1. amorphous InGaZnO4 with 6.9 OH per nm², reaction O-H* + HfCp(NMe2)3 → O-Hf(NMe2)3* + CpH (HfCp(NMe2)3 = (cyclopentadienyl)tris(dimethylamido)hafnium), 1.16 nm² cell: rev-vdW-DF2//r2SCAN+rVV10 (remark: not checked against measurements; one patch of a glass that a learned potential made; the slab has a lower form) reaction energy from the separated reactants to the adsorbed products -1.92 eV, overall energy change of reaction from isolated reactants to isolated products -1.73 eV, ΔE, separated reactants → separated products, annealed surface -1.98 eV, product desorption energy 0.19 eV
2. a-HfO₂ with a surface OH coverage of 6.7 per nm², reaction O-[C3H7Cl2Si]* + HfCl4 → O-HfCl3* + [C3H7Cl2Si]Cl* at a full inhibitor layer of trichloro(propyl)silane (bound by Si(nPr)Cl3 + H* → SiC3H7Cl2* + HCl; 2.5 per nm²), less one molecule per cell,, 1.19 nm² cell, gas at 10 Pa: transition-state theory on optB88-vdW//r2SCAN+rVV10 (remark: not checked against measurements; an unconfirmed saddle; one patch of a glass that a learned potential made; the product can fall back, so it assumes a further step that takes 1 s; with estimated vibrations) log10 of the net rate per site in s⁻¹ at 150 °C, ignoring competing reactions -14.4, log10 of the net rate per site in s⁻¹ at 250 °C, ignoring competing reactions -11.6, log10 of the net rate per site in s⁻¹ at 350 °C, ignoring competing reactions -10.0